Computed values

BaAg2S2 [P-3m1, No. 164], element: Ag
functional: PBEsol, harmonic
root-mean-square displacement of Ag along one axis at 298 K by PBEsol: 0.144 Å